Simulation summary

| compound | case | method | remark | result |
|---|---|---|---|---|
| amorphous In-Ga-Zn oxide (In:Ga:Zn = 10:1:1) | O atom (bonded to 4 In; 3.59 Å from the defect) at an O vacancy holding one H (charge -1; as H on metal; the missing O was bonded to 4 In; nearest metals In at 2.2 Å, In at 2.2 Å, In at 2.2 Å, In at 2.3 Å and In at 3.6 Å) | HSE06 on r2SCAN geometries | such values missed their lab check; a learned potential made the glass; it may ionize in a larger cell; metals trap two of the electrons, and in HSE06 such forms are almost never as stable as charge +1 | ¹⁷O QCC (C_Q) -1.65 MHz |
| indium zinc oxide (amorphous, 1 In per 5 Zn) | O atom (bonded to 1 In and 3 Zn; 3.28 Å from the defect) at an O vacancy (charge +2; the missing O was bonded to 2 In and 2 Zn; nearest metals In at 1.8 Å, Zn at 2.2 Å, Zn at 2.5 Å, In at 2.9 Å and Zn at 3.2 Å) | DFT-r2SCAN | such values missed their lab check; a learned potential made the glass | ¹⁷O QCC (C_Q) 2.88 MHz; EFG asymmetry parameter η 0.62 |
| amorphous In-Ga-Zn oxide (In:Ga:Zn = 2:1:1) | O atom (of a hydroxyl; neighbours Zn at 2.01 Å (which has 4 O), In at 2.29 Å (6 O), In at 2.40 Å (5 O); H at 0.993 Å; 0.99 Å from the defect) at interstitial H (charge +1; as a hydroxyl; nearest metals Zn at 2.3 Å, Zn at 2.3 Å, In at 2.6 Å, Ga at 2.8 Å and In at 3.0 Å) | DFT-r2SCAN | such values missed their lab check; a learned potential made the glass | ¹⁷O QCC (C_Q) -4.32 MHz; EFG asymmetry parameter η 0.40 |
| amorphous In-Ga-Zn-O (In:Ga:Zn = 3:1:2) | O atom (bonded to 2 In and 1 Ga at 1.87 to 2.17 Å), defect-free, melt-quenched sample 4 | r2SCAN with semicore states | such values missed their lab check; a learned potential made the glass | ¹⁷O QCC (C_Q) 5.53 MHz |
| amorphous In-Zn oxide (In:Zn = 1:3) | O atom (bonded to 1 In and 3 Zn; 3.70 Å from the defect) at an O vacancy holding two H (charge +2; as one H on metal and a hydroxyl; the missing O was bonded to 3 In and 1 Zn; nearest metals Zn at 2.1 Å, In at 2.1 Å, In at 2.2 Å, In at 2.7 Å and Zn at 2.8 Å) | HSE06 on r2SCAN geometries | such values missed their lab check; a learned potential made the glass | ¹⁷O QCC (C_Q) 1.78 MHz |
| indium gallium oxide (amorphous, 3 In per 1 Ga) | O atom (bonded to 3 In and 1 Ga at 2.00 to 2.22 Å), defect-free, melt-quenched sample 4 | DFT-r2SCAN | such values missed their lab check; a learned potential made the glass | ¹⁷O QCC (C_Q) 2.96 MHz; EFG asymmetry parameter η 0.85 |
| a-InGaZnO4 obtained at a quenching rate of 3 K ps⁻¹ | O atom (bonded to 2 In, 1 Ga and 1 Zn; to 2 In and 1 Ga without the defect; 2.67 Å from the defect) at interstitial H (charge -1; as a hydroxyl; nearest metals In at 2.5 Å, In at 2.5 Å, In at 2.7 Å, Zn at 2.8 Å and Zn at 2.8 Å) | LAK on r2SCAN geometries | such values missed their lab check; a learned potential made the glass; it may ionize in a larger cell; metals trap two of the electrons, and in HSE06 such forms are almost never as stable as charge +1; includes a lasting rearrangement of the glass | ¹⁷O QCC (C_Q) 3.88 MHz |
| amorphous In-Ga-Zn-O (In:Ga:Zn = 5:1:6) | O atom (bonded to 1 In and 3 Zn; 3.23 Å from the defect) at an O vacancy (charge 0; the missing O was bonded to 2 In and 1 Ga; nearest metals Ga at 1.5 Å, In at 1.8 Å, Zn at 3.2 Å, In at 3.3 Å and Zn at 3.4 Å) | DFT-r2SCAN | such values missed their lab check; a learned potential made the glass; includes a lasting rearrangement of the glass | ¹⁷O QCC (C_Q) 2.81 MHz; EFG asymmetry parameter η 0.13 |
| amorphous In-Ga-Zn-O (In:Ga:Zn = 2:1:3) | O atom (bonded to 2 In and 1 Zn; to 3 In and 1 Zn without the defect; 3.82 Å from the defect) at interstitial H (charge +1; as a hydroxyl; nearest metals Zn at 2.5 Å, In at 2.7 Å, In at 2.7 Å, In at 2.7 Å and Zn at 2.9 Å) | LAK on r2SCAN geometries | such values missed their lab check; a learned potential made the glass; includes a lasting rearrangement of the glass | ¹⁷O QCC (C_Q) -4.73 MHz |
| indium zinc oxide (amorphous, 1 In per 2 Zn) | O atom (bonded to 2 In and 2 Zn; 3.24 Å from the defect) at interstitial H (charge -1; as a hydroxyl; nearest metals Zn at 2.4 Å, In at 2.4 Å, In at 2.8 Å, Zn at 3.0 Å and In at 3.0 Å) | DFT-r2SCAN | such values missed their lab check; a learned potential made the glass; it may ionize in a larger cell; metals trap two of the electrons, and in HSE06 such forms are almost never as stable as charge +1 | ¹⁷O QCC (C_Q) 2.05 MHz; EFG asymmetry parameter η 0.77 |
| amorphous In-Ga-Zn-O (In:Ga:Zn = 2:1:2) | O atom (bonded to 1 In, 2 Ga and 1 Zn; 3.73 Å from the defect) at interstitial H (charge +1; as a hydroxyl; nearest metals Ga at 2.3 Å, Zn at 2.4 Å, Ga at 2.5 Å, Ga at 2.9 Å and In at 3.3 Å) | HSE06 on r2SCAN geometries | such values missed their lab check; a learned potential made the glass; includes a lasting rearrangement of the glass | ¹⁷O QCC (C_Q) 3.49 MHz |
| amorphous Ga2O3 | O atom (bonded to 3 Ga; 3.77 Å from the defect) (the higher in coupling of 2 such) at interstitial H (charge +1; as a hydroxyl; nearest metals Ga at 2.5 Å, Ga at 2.7 Å, Ga at 2.8 Å, Ga at 2.8 Å and Ga at 2.8 Å) | DFT-r2SCAN | such values missed their lab check; a learned potential made the glass | ¹⁷O QCC (C_Q) 6.24 MHz; EFG asymmetry parameter η 0.31 |
| amorphous In-Ga-Zn-O (In:Ga:Zn = 4:1:1) | O atom (bonded to 3 In and 1 Zn; 3.05 Å from the defect) at an O vacancy (charge +2; the missing O was bonded to 4 In; nearest metals In at 2.3 Å, In at 2.3 Å, In at 2.5 Å, In at 2.6 Å and Ga at 3.7 Å) | HSE06 on r2SCAN geometries | such values missed their lab check; a learned potential made the glass | ¹⁷O QCC (C_Q) 3.73 MHz |
| amorphous In-Ga-Zn-O (In:Ga:Zn = 2:2:1) | O atom (bonded to 2 In, 1 Ga and 1 Zn at 1.82 to 2.37 Å), defect-free, melt-quenched sample 2 | HSE06 on r2SCAN geometries | such values missed their lab check; a learned potential made the glass | ¹⁷O QCC (C_Q) 2.81 MHz |
| gallium zinc oxide (amorphous, 5 Ga per 1 Zn) | O atom (bonded to 2 Ga and 2 Zn; 3.25 Å from the defect) at interstitial H (charge +1; as a hydroxyl; nearest metals Ga at 2.5 Å, Zn at 2.6 Å, Ga at 2.8 Å, Ga at 3.4 Å and Zn at 3.5 Å) | LAK on r2SCAN geometries | such values missed their lab check; a learned potential made the glass; includes a lasting rearrangement of the glass | ¹⁷O QCC (C_Q) 2.13 MHz |
| gallium zinc oxide (amorphous, 2 Ga per 1 Zn) | O atom (bonded to 2 Ga and 1 Zn at 1.81 to 2.00 Å), defect-free, melt-quenched sample 2 | r2SCAN with semicore states | such values missed their lab check; a learned potential made the glass; the sign means little, as η is near 1 | ¹⁷O QCC (C_Q) -3.37 MHz |
| amorphous In-Ga-Zn-O (In:Ga:Zn = 3:1:1) | O atom (bonded to 1 In, 2 Ga and 1 Zn at 1.87 to 2.61 Å), defect-free, melt-quenched sample 3 | HSE06 on r2SCAN geometries | such values missed their lab check; a learned potential made the glass | ¹⁷O QCC (C_Q) 4.56 MHz |
| amorphous In-Ga-Zn-O (In:Ga:Zn = 1:2:1) | O atom (bonded to 1 In, 1 Ga and 1 Zn; 2.95 Å from the defect) at an O vacancy holding one H (charge +1; as H on metal; the missing O was bonded to 1 In, 2 Ga and 1 Zn; nearest metals Ga at 1.8 Å, Ga at 2.1 Å, In at 2.2 Å, Zn at 2.4 Å and Zn at 3.6 Å) | LAK on r2SCAN geometries | such values missed their lab check; a learned potential made the glass | ¹⁷O QCC (C_Q) 4.08 MHz |
| amorphous In-Ga-Zn-O (In:Ga:Zn = 4:2:3) | O atom (bonded to 1 In and 3 Zn at 2.00 to 2.08 Å), defect-free, melt-quenched sample 5 | DFT-r2SCAN | such values missed their lab check; a learned potential made the glass | ¹⁷O QCC (C_Q) -2.02 MHz; EFG asymmetry parameter η 0.84 |
| amorphous In-Ga-Zn-O (In:Ga:Zn = 1:1:2) | O atom (bonded to 2 Ga and 2 Zn; 3.57 Å from the defect) at interstitial H (charge +1; as a hydroxyl; nearest metals Zn at 2.3 Å, Zn at 2.6 Å, Zn at 2.6 Å, In at 2.7 Å and In at 2.8 Å) | HSE06 on r2SCAN geometries | such values missed their lab check; a learned potential made the glass | ¹⁷O QCC (C_Q) 3.01 MHz |
| amorphous In-Zn oxide (In:Zn = 1:1) | O atom (bonded to 2 In and 2 Zn; 3.53 Å from the defect) at an O vacancy (charge 0; the missing O was bonded to 1 In and 3 Zn; nearest metals Zn at 1.5 Å, Zn at 1.7 Å, Zn at 1.7 Å, Zn at 2.7 Å and In at 3.0 Å) | DFT-r2SCAN | such values missed their lab check; a learned potential made the glass; it may ionize in a larger cell; includes a lasting rearrangement of the glass; the sign means little, as η is near 1 | ¹⁷O QCC (C_Q) 1.00 MHz; EFG asymmetry parameter η 0.91 |
| gallium zinc oxide (amorphous, 1 Ga per 2 Zn) | O atom (bonded to 1 Ga and 3 Zn at 1.88 to 2.07 Å), defect-free, melt-quenched sample 2 | LAK on r2SCAN geometries | such values missed their lab check; a learned potential made the glass | ¹⁷O QCC (C_Q) 3.19 MHz |
| amorphous In-Zn oxide (In:Zn = 2:1) | O atom (bonded to 2 In and 2 Zn at 2.01 to 2.26 Å), defect-free, quenched sample 2 | r2SCAN with semicore states | such values missed their lab check; a learned potential made the glass; the sign means little, as η is near 1 | ¹⁷O QCC (C_Q) -2.43 MHz |
| gallium zinc oxide (amorphous, 1 Ga per 1 Zn) | O atom (bonded to 4 Zn; 2.92 Å from the defect) at an O vacancy holding one H (charge +1; as H on metal; the missing O was bonded to 2 Ga and 2 Zn; nearest metals Zn at 1.6 Å, Zn at 1.9 Å, Ga at 3.1 Å, Zn at 3.1 Å and Ga at 3.2 Å) | DFT-r2SCAN | such values missed their lab check; a learned potential made the glass; includes a lasting rearrangement of the glass | ¹⁷O QCC (C_Q) 1.86 MHz; EFG asymmetry parameter η 0.29 |